According to HISS, TiAu2(101) surface (I4/mmm, tetragonal) (film 9.5 angstroms in thickness) has a DOS near EF (about ±0.2 eV) of 0.299 states/eV per atom, a spin polarization around the Fermi energy of -6.64 % and a maximum local spin moment of 1.268 Bohr magnetons.
According to LAK, OsAl2(100) surface (I4/mmm, tetragonal) (film 9.5 angstroms in thickness) (remark: doubtful: it includes the strain energy of another functional's geometry) has a surface formation energy of 2.87 J/m^2.
According to MACE-MPA-0 (machine-learned potential), InGa2P3 (C2, monoclinic) has a V/N of 22.8 Å3/atom.
At the r²SCAN level, TaAg4 (I4/m, tetragonal) shows a bulk modulus B0 of 136 GPa.
At the HSE06+D3(BJ) level, Cu2Te (Cmcm, orthorhombic) shows a calculated band-gap energy of 0.00 eV. Measurements on Cu2Te (phase not stated) find an optical gap of 1.04 eV (approximate, optical).
At the r²SCAN level, Vac_{W}^0 (site 2 of 2) in TiW2NbO8 (Pmmm, orthorhombic) (calculated in a cell of 36 atoms) shows a mean outward relaxation of the nearest neighbours around the defect of 0.133 Å and a largest displacement magnitude among host-lattice atoms of 0.281 Å.
At the HSE level, Mo_{i}^0 in MoI3 (Pmmn, orthorhombic) (supercell of 32 atoms, under molybdenum-rich conditions) (remark: doubtful: it includes the strain energy of another functional's geometry) shows a formation enthalpy of 2.90 eV.
At the HSE level, AlInB8P6Sb4 (Pm, monoclinic) shows a median optical transition energy of 5.556 eV.
At the TM level, Pd5CdP (P4/mmm) shows a DOS near EF (about ±0.4 eV) of 0.430 states/eV per atom.
At the GGA-PBEsol level, the (110) surface of Ta5WMo4 (P4/mmm) (4.5 Å film) shows a DOS near EF (about ±0.2 eV) of 1.412 states/eV per atom.
According to HSE, N substituting for S in a sheet of Ga2SeS (1 in 8) has an E_vac − E_CBM of 5.33 eV.
At the r2SCAN+SOC level, CsCu2Cl2I(100) surface (P2_1/m, monoclinic) (film 21.2 angstroms in thickness) (remark: doubtful: it includes the strain energy of another functional's geometry) shows a surface formation energy of 0.14 J/m^2.
At the r2SCAN+rVV10 level, Ti2PtSe6 (P-31m) shows a heat of formation of -0.97 eV atom⁻¹.
At the rev-vdW-DF2 level, the (100) surface of LaPtAlSi2 (I4mm) (13.0 Å film) shows a DOS near EF (about ±0.2 eV) of 0.317 states/eV per atom.
According to GGA-PBEsol, a (10-10) slab of ZrAuIn (slab thickness of about 12 Å, indexed in the ordered cell, Au atoms nearest the surface replaced with Ag) has a vacuum work function of 3.92 eV.
At the TASK level, Al substituting for Zn (site 2 of 5) in MgZn5Te6 (P3m1) (1 in 15) (remark: doubtful: the moment doesn't fit the electron count, so bands are partly filled on this k-mesh) shows a M_tot per cell of 0.553 Bohr magnetons and a maximum local spin moment of 0.068 Bohr magnetons.